When hexagonal InSe (indium selenide) (P63mc, No. 186) is calculated with PET-OMat-S+D3(BJ) (machine-learned potential), the compression modulus is 28 GPa. In experiments on InSe (phase not stated), the bulk modulus is 24 GPa.

When cubic Pd-Zn compound PdZn7 (Fm-3m, No. 225) is calculated with DFT-r2SCAN, the atomic volume is 14.0 Å³ per atom.